Computed values

Calculations on the reaction Zr* + 4 F* + 4 HI(g) → Zr vacancy + ZrI4(g) + 4 HF(g) at a top Zr atom (originally bonded to 6 F) on amorphous-phase ZrF4 (simulation cell with a 1.39 nm² cross-section parallel to the surface) with rev-vdW-DF2//r2SCAN+rVV10 (remark: r2SCAN+rVV10 missed its lab check on which materials etch; one site of one small amorphous model) yield an overall energy of reaction per atom etched of 3.71 eV.
Calculations on the reaction Hf* + 4 F* + 3 Hacnac(g) → Hf vacancy + HfF(acnac)3(g) + 3 HF(g) (acnac = 4-iminopent-2-en-2-olate) at a top Hf atom (originally bonded to 6 F; already out on the surface, 6.3 Å from its lattice site) on fluorinated (-111) facet of m-HfO2 carrying 18.3 F per square nanometre (on a reconstructed surface, cell area 1.31 nm²) with rev-vdW-DF2//r2SCAN+rVV10 (remark: r2SCAN+rVV10 missed its lab check on which materials etch; the surface has many rebuilt forms, and lower ones may exist; the surface is metastable, as it has a lower form) yield an overall energy of reaction per atom etched of 2.53 eV.